Simulation summary

r²SCAN run on CrIrTa2 (P4/mmm, no. 123), biaxial ε∥ = -3.6%, (001) plane finished: cell parameter a = 3.023 Å, unit cell dimension c = 6.534 Å, D_calc = 16.85 g/cm3, mean nearest-neighbour distance = 2.650 Å, minimum first-shell distance around Ta = 2.608 Å, longest center-to-vertex distance in the Ta coordination polyhedron = 3.548 Å